Computed values

HSE06 predicts that Ba2MgIn3 (Cm) (at 2 GPa) has a mean density of states in a window of roughly ±0.2 eV centred on EF of 0.412 states/eV per atom.

HSE06 gives GaCuY2 (Fm-3m) a mean density of states in a window of roughly ±0.2 eV centred on EF of 0.511 states/eV per atom, a ⟨vF⟩ of 3.763 10⁵ m/s, a modulus of rigidity (Hill average) of 42.29 GPa, a polycrystalline Young's modulus (Hill) of 105.5 GPa, an elastic stiffness c11 of 117.5 GPa and an elastic stiffness c12 of 45.92 GPa.